| Formula | System | Functional | Remark | Decadic logarithm of the reactive sticking coefficient at 300 °C in the absence of blocking by the layer |
|---|---|---|---|---|
| the reaction HF* → F* + H* on Ir(211) precovered with 14.6 F per nm² | 1.09 nm² cell | harmonic transition-state theory on optB88-vdW//rev-vdW-DF2 | the same calculation in rev-vdW-DF2 missed its lab check on clean surfaces' barriers; the layer has a lower arrangement that the search missed; the layer rearranges into a higher form than its reference, and a lower one may exist; only an estimate, as no saddle converged | -14.3 |
| RhCl(CO)2(ads) → Rh(CO)2(ads) + Cl(ads) on Rh(111) at a NH precoverage of 6.0 nm⁻² | 1.01 nm² of surface per periodic cell | harmonic transition-state theory on rev-vdW-DF2 | this method missed its lab check on clean surfaces' barriers; the barrier may be too high, as the path starts above the reactants' lowest state; the saddle has no imaginary mode on a rigid slab; may be too fast, as any rise to the separated fragments isn't counted | 0.0 |
| the reaction RuO4* → RuO3* + O* on Ru(0001) precovered with 5.9 O per nm² | 1.02 nm² cell | harmonic transition-state theory on rev-vdW-DF2 | this method missed its lab check on clean surfaces' barriers; no saddle was found on the path; may be too fast, as any rise to the separated fragments isn't counted | 0.0 |
| reaction Mo((CH3)3CN)2(N(CH3)2)2* → Mo((CH3)3CN)2(N(CH3)2)* + N(CH3)2* on Mo(110) precovered with 1.1 (CH3)3CN per nm² | 1.75 nm² of surface per periodic cell | harmonic transition-state theory on r²SCAN+rVV10//rev-vdW-DF2 | the same calculation in rev-vdW-DF2 missed its lab check on clean surfaces' barriers; the barrier may be far too high, as the top wasn't joined to the reactant; no saddle, as the path falls straight to the products; may be too fast, as any rise to the separated fragments isn't counted | 0.0 |
| reaction Cu(hfac)2* → Cu(hfac)* + hfac* on Al-terminated θ-CuAl2(001) precovered with 2.7 CH3 per nm² | 1.83 nm² cell, hfac: hexafluoroacetylacetonate | harmonic transition-state theory on optB88-vdW//rev-vdW-DF2 | the same calculation in rev-vdW-DF2 missed its lab check on clean surfaces' barriers; the saddle has no imaginary mode on a rigid slab; the surface itself rearranges; may be too fast, as any rise to the separated fragments isn't counted | 0.0 |